{"compound": "B4N3P", "space_group": "No. 156", "method": "DFT-r2SCAN", "heat of formation [eV atom⁻¹]": -0.65}
{"compound": "barium calcium tin telluride (BaCaSn2Te4)", "space_group": "No. 10", "method": "DFT-HSE06", "remark": "doubtful: it includes the strain energy of another functional's geometry", "heat of formation [eV atom⁻¹]": -1.03}
{"compound": "intermetallic Pd8Ga", "space_group": "No. 139", "method": "optPBE-vdW", "heat of formation [eV atom⁻¹]": -0.21}
{"compound": "Br3Cl3Cs2InNa", "space_group": "No. 42", "method": "r2SCAN+D3(BJ)", "heat of formation [eV atom⁻¹]": -1.93}
{"compound": "double perovskite Ba2BiLuO6", "method": "BLYP+D3", "heat of formation [eV atom⁻¹]": -2.66}
{"compound": "SrCaS2O8", "space_group": "P-3m1", "method": "PBEsol+D3(BJ)", "remark": "doubtful: it includes the strain energy of another functional's geometry", "heat of formation [eV atom⁻¹]": -2.33}
{"compound": "intermetallic AgSn2Bi3", "space_group": "No. 9", "method": "DFT (LDA)", "remark": "doubtful: it includes the strain energy of another functional's geometry", "heat of formation [eV atom⁻¹]": 0.19}
{"compound": "MgLa2TiO6", "space_group": "R-3", "method": "RPA@r2SCAN", "heat of formation [eV atom⁻¹]": -3.51}